Calculated properties

Q: What does r2SCAN on HSE06 geometries give for a pair made of Hf-site Sr and O-site S in monoclinic HfO2 in P2_1/c (charge +1, spin 1/2, on the O site with 3 Hf at a mean 2.08 Å, about C1 symmetry, nucleus: Hf with 7 O at 2.09 to 2.25 Å and 1 S at 2.57 Å, 2.57 Å from the atom with the most spin) (remark: this charge is never the stable one)?
A: The Voronoi spin population of the atom is 0.002 electrons.